DFT results

[r2SCAN+U+rVV10] FeCa2SeCl4 (#2): net magnetic moment = 0.0 μB per atom
[r2SCAN+D4] lanthanum rhodium cadmium hydride La2Rh2CdH5 (#127): net magnetic moment = 0.0 μB per atom